Simulation summary

Within HSE06, Mn2Ge in No. 194 is found to have a DOS within ~0.4 eV of EF of 0.330 states/eV per atom, a spin polarisation near the Fermi level of -27.94 % and a highest spin magnetic moment among all atomic sites of 3.515 μB.
Va_{La}× (14-fold site) in La5Ga2Sn in No. 140 (32 atoms/cell) was studied in BEEF-vdW, where its DOS within ~0.4 eV of EF equals 1.205 states/eV per atom.
Pd3AuTe8 in No. 12 was studied in HISS, where its DOS within ~0.4 eV of EF equals 0.375 states/eV per atom.
Within r2SCAN, Pd_{Ru} in YRuSi in No. 129 (substitution level 1/8) is found to have a DOS within ~0.4 eV of EF of 0.554 states/eV per atom.
Within PBEsol, Ca substituting for Ni in L12 Ni3Sn in Pm-3m (4.17% Ca) is found to have a DOS within ~0.4 eV of EF of 0.655 states/eV per atom.
Within HSE06, a neutral Cu vacancy in Hf4RhCu in P4/mmm (24-atom cell) is found to have a DOS within ~0.4 eV of EF of 0.538 states/eV per atom.
Within LDA, Mg2Rh5AlB2 in P4/mbm is found to have a DOS within ~0.4 eV of EF of 0.287 states/eV per atom.
Within r2SCAN, Hf4AlC2Te in P-6m2 is found to have a DOS within ~0.4 eV of EF of 0.250 states/eV per atom.
Within r2SCAN+rVV10, BaNi3Zn2 in No. 191 is found to have a DOS within ~0.4 eV of EF of 0.473 states/eV per atom.
Within r2SCAN+SOC, La2AgSi3 in No. 69 is found to have a DOS within ~0.4 eV of EF of 0.383 states/eV per atom.
Within BEEF-vdW, ordered In3Se3.75S0.25 in No. 160 is found to have a DOS within ~0.4 eV of EF of 0.182 states/eV per atom.
Within r2SCAN, Mo7Ag in No. 12 is found to have a DOS within ~0.4 eV of EF of 0.668 states/eV per atom.
Within r2SCAN+SOC, Va_{Ag}× in Ca5Ag in No. 12 (36 atoms/cell) is found to have a DOS within ~0.4 eV of EF of 1.028 states/eV per atom.
Within HSE06, Va_{Al}× in Y3CuGa2Al3 in No. 157 (27 atoms/cell) is found to have a DOS within ~0.4 eV of EF of 0.301 states/eV per atom.
Within LDA, ordered Ag7Sn0.5Ge0.5 in No. 38 is found to have a DOS within ~0.4 eV of EF of 0.292 states/eV per atom.
Within PBEsol, Ca_{Ba} in BaLaZn4 in No. 191 (Ca doping level: 25%) is found to have a DOS within ~0.4 eV of EF of 0.710 states/eV per atom.